DFT results

orthorhombic TiCr2La2RaO9 (space group Cmmm) / hybrid DFT (HSE06) / maximum absolute site-projected moment within Cr spheres 2.38 Bohr magnetons
beta-NiZrH (space group Cmcm) / DFT (r2SCAN) / minimum Zr–H interatomic distance 2.14 Å / minimum Ni–H interatomic distance 2.39 Å